elemental silicon, pair made of a substitutional C atom and a Cr interstitial defect, charge 0, spin 2, about Cs symmetry, nucleus: Si with 3 Si at 2.31 to 2.36 Å and 1 Cr at 2.39 Å, 2.39 Å from the atom with the most spin by HSE06 -> N↑ − N↓ in the atom's Voronoi cell -0.112 electrons, spin-up minus spin-down s occupation in the atom's PAW sphere -0.020 electrons, spin-up minus spin-down p occupation in the atom's PAW sphere -0.060 electrons, d-projected spin magnetization within the atom's PAW sphere 0.008 electrons
rutile SnO2 [P42/mnm], N on O's site, charge +3, spin 1, about C1 symmetry, nucleus: Sn with 4 O at 1.92 to 2.07 Å and 1 N at 2.22 Å, 2.22 Å from the atom with the most spin by r2SCAN on HSE06 geometries (remark: this charge is never the stable one) -> N↑ − N↓ in the atom's Voronoi cell 0.022 electrons
4H-carborundum, W interstitial defect, 4H polytype, charge +3, spin 1/2, about Cs symmetry, nucleus: W with 6 C at 1.98 to 2.48 Å and 5 Si at 2.25 to 2.50 Å, part of the defect and with the most spin by HSE06 -> N↑ − N↓ in the atom's Voronoi cell 0.421 electrons, spin-up minus spin-down s occupation in the atom's PAW sphere 0.025 electrons, spin-up minus spin-down p occupation in the atom's PAW sphere 0.001 electrons, d-projected spin magnetization within the atom's PAW sphere 0.408 electrons, N_f↑ − N_f↓ in the atom's PAW sphere 0.002 electrons
bixbyite In2O3 [Ia-3], Y on In's site, charge +1, spin 1/2, on the In site with 6 O at a mean 2.19 Å, about C2 symmetry, nucleus: Y with 6 O at 2.19 to 2.30 Å, part of the defect, 3.69 Å from the atom with the most spin by DD-PBE0 on HSE06 geometries -> N↑ − N↓ in the atom's Voronoi cell 0.000 electrons
monoclinic hafnium dioxide, Hf vacancy, charge -1, spin 1/2, about C1 symmetry, nucleus: Hf with 7 O at 2.05 to 2.24 Å, 5.77 Å from the atom with the most spin by HSE06 (remark: the state is in doubt) -> N↑ − N↓ in the atom's Voronoi cell 0.000 electrons
gallium mononitride, pair made of a Fe-for-Ga substitution and the N vacancy, charge +2, spin 2, about Cs symmetry, nucleus: Ga with 4 N at 1.94 to 1.96 Å, 3.2 Å from the atom with the most spin, mean of 2 alike by r2SCAN on HSE06 geometries -> N↑ − N↓ in the atom's Voronoi cell 0.011 electrons
beta-Si3N4 [P63/m], interstitial N, charge 0, spin 1/2, about Cs symmetry, nucleus: Si with 4 N at 1.72 to 1.74 Å, 4.25 Å from the atom with the most spin, mean of 2 alike by r2SCAN on HSE06 geometries -> N↑ − N↓ in the atom's Voronoi cell 0.003 electrons
α-Al2O3 [R-3c], Zr on Al's site, charge 0, spin 1/2, about C1 symmetry, nucleus: Al with 6 O at 1.84 to 1.97 Å, 3.57 Å from the atom with the most spin by r2SCAN on HSE06 geometries -> N↑ − N↓ in the atom's Voronoi cell 0.001 electrons
sinoite (disilicon dinitride oxide), P-for-Si substitution, charge -2, spin 1/2, about C1 symmetry, nucleus: P with 1 O at 1.63 Å and 1 N at 1.76 Å, part of the defect and with the most spin by r2SCAN on HSE06 geometries (remark: this charge is never the stable one) -> N↑ − N↓ in the atom's Voronoi cell 0.649 electrons
zinc-blende SiGe [F-43m, #216], pair made of the Ge vacancy and the Si vacancy, an ordered alloy, charge +1, spin 1/2, about Cs symmetry, nucleus: Si with 4 Ge at 2.39 to 2.42 Å, 3.94 Å from the atom with the most spin, mean of 2 alike by r2SCAN on HSE06 geometries -> N↑ − N↓ in the atom's Voronoi cell 0.025 electrons
quartz (silicon(IV) oxide) [P3221, #154], N-for-O substitution, charge +1, spin 1, about C1 symmetry, nucleus: Si with 3 O at 1.58 to 1.59 Å and 1 N at 1.81 Å, 1.81 Å from the atom with the most spin by PBEsol on HSE06 geometries (remark: HSE06, which gave the structure, may spread the hole too far) -> N↑ − N↓ in the atom's Voronoi cell -0.006 electrons
indium monophosphide, In self-interstitial, charge +2, spin 1/2, about Td symmetry, nucleus: In with 4 P at 2.54 to 2.64 Å, 5.26 Å from the atom with the most spin, mean of 4 alike by DD-PBE0 on HSE06 geometries -> N↑ − N↓ in the atom's Voronoi cell 0.055 electrons